Compound & Space group & Case & Theory & Remark & Result & measured \\
\hline
Lu$_{2}$ZrS$_{5}$ & Pnma & - & MPB, on r²SCAN+rVV10 with the gap of HSE06 & - & minimum wavelength for anomalous GVD in a waveguide 698 nm & - \\
2H-WS$_{2}$ & - & - & rev-vdW-DF2 & - & ρ$_{calc}$ 7.61 g/cc; energy above the convex hull of competing phases -893 meV per atom & density = 7.51 g/cm³ \\
CdCrTe$_{2}$ & I-42d & - & HSE06 & - & computed band-gap energy 0.0 eV & - \\
CsTlZnSiTe$_{4}$ & C2/c & (11-2) facet & r²SCAN & - & surface energy per unit area 0.1 J/m^2 & - \\
Fe$_{2}$Co & P-3m1 & - & r²SCAN & - & net magnetic moment μ 2.4 μ_B/atom & - \\
Cs$_{2}$NaIrF$_{6}$ & Fm-3m & - & r²SCAN, at 300 K with vibrations & - & equilibrium volume at 300 K (r2SCAN + phonons) 17.23 A^3/atom & - \\
GeV$_{2}$O$_{6}$ & C2/m & temperature: 300 & Boltzmann equation in PET-OMat, on a structure that the potential relaxed and DFT didn't & without scattering by spins & lattice thermal conductivity along the b axis at 300 K from the Boltzmann transport equation with a machine-learning potential 22.21 W/(m·K); c-axis lattice thermal conductivity at 300 K from the Boltzmann transport equation with a machine-learned potential 11.66 W/(m·K) & - \\
LiIr2As & Fm-3m & - & PBEsol & - & V/N 13 A^3/atom & - \\
AlSiS & R-3m & - & HSE06 & - & n-type Fermi surface complexity factor N$_{v}$*K* from HSE06 4.9; m$_{e}$* (HSE06, lightest direction) 0.53 m_e; largest principal electron effective mass (HSE06) 0.77 m_e; HSE06 minimum direct CB1–CB2 splitting near the CBM 0.32 eV; assured n-type complexity factor calculated with the HSE06 hybrid functional 4.9; assured m*$_{DOS}$,e (HSE06) 1.69 m_e & - \\
ZnBeS2 & I-42d & - & r²SCAN & - & ρ$_{calc}$ 3.42 g/cc; energy above the convex hull of competing phases 13 meV per atom; cohesion energy 3.88 eV per atom & - \\
glaserite-type K$_{3}$HoV$_{2}$O$_{8}$ & - & - & r²SCAN & - & lowest optic-mode frequency ω$_{opt}$,min 30 cm-1; spectral width with ε′ < 0 between 770 and 1250 cm⁻¹ 46 cm-1 & - \\
AgIn2SbTe2 & I-4m2 & - & r²SCAN+rVV10 & - & compression modulus 45 GPa & - \\
Ba(IO$_{3}$)$_{2}$ & Cc & - & r²SCAN+rVV10 & - & E$_{form}$ -1.2 eV per atom & Ba(IO3)2 (monoclinic, C2/c): formation enthalpy = -1048 kJ/mol \\
Y$_{5}$HfN$_{6}$ & C2/m & - & r²SCAN & - & ρ(300 K) 18 μΩ cm & - \\
ErScNb$_{2}$Ru$_{4}$ & P4/mmm & - & r²SCAN & 4f moments left out & net magnetic moment μ 0.0 μ_B/atom & - \\
BiTaSe$_{2}$ & P-6m2 & - & G₀W₀@r²SCAN & - & G0W0 electron lifetime at 2 eV 8.5 fs; λ$_{IMFP}$ of electrons at an energy of 2 eV (G0W0) 4.0 nm; λ$_{IMFP}$ of electrons at an energy of 5 eV (G0W0) 1.3 nm; quasihole lifetime at 2 eV from one-shot GW 15.4 fs; inelastic mean free path (IMFP) of 2 eV holes from G₀W₀ 9.1 nm & - \\
TiNb$_{2}$ & P-3m1 & - & PBEsol & - & logarithmically averaged phonon energy ħω_log 15.2 meV; clean-limit London penetration depth 58 nm; ξ$_{0}$ (clean limit) 12 nm; relative spread of the superconducting gap Δ$_{k}$ across the Fermi surface 17 %; λ$_{ep}$⟨(ħω)²⟩ 387 meV² & - \\
D022 TaAl$_{3}$ & - & (001) facet & r²SCAN & - & surface energy per unit area 2.2 J/m^2 & - \\
Tb$_{3}$ThC$_{2}$ & R-3m & - & r²SCAN, from the optical spectrum & - & free-carrier plasma frequency ω$_{p}$ 2.90 eV & - \\
RbCrTiV$_{2}$O$_{8}$ & Cm & - & Boltzmann equation in r²SCAN+U & without scattering by spins & maximum-to-minimum directional phonon thermal conductivity ratio at 300 K from r²SCAN+U 3.3; lattice thermal conductivity along the least conductive direction at 300 K (r2SCAN+U) 3.99 W/(m·K); average lattice thermal conductivity at 300 K from the Boltzmann transport equation with r2SCAN+U 7.25 W/(m·K) & - \\
K$_{2}$Li$_{2}$SrBi$_{2}$ & R-3m & - & G0W0 with spin-orbit coupling & - & computed band-gap energy 0.8 eV & - \\
Tl$_{2}$HgSiSe$_{4}$ & I-42m & - & r²SCAN+rVV10 & - & compression modulus 33 GPa & - \\
SnGe$_{5}$O$_{12}$ & P-31m & - & r²SCAN & - & shear elastic modulus 138 GPa; E 348 GPa & - \\
Au$_{3}$Ge$_{2}$Si$_{3}$P$_{6}$ & I-43m & - & r²SCAN & - & ρ$_{calc}$ 6.38 g/cc; cohesion energy 3.89 eV per atom & - \\